Simulation summary

HfSiC2 in P3m1, No. 156 by PET-OMat-S (machine-learned potential) => lowest zone-center optical phonon frequency (negative if imaginary) 25.56 cm^-1
Al3AsSb2 in I-4m2, No. 119 by PET-OMAD-S (machine-learned potential) => lowest zone-center optical phonon frequency (negative if imaginary) 60.79 cm^-1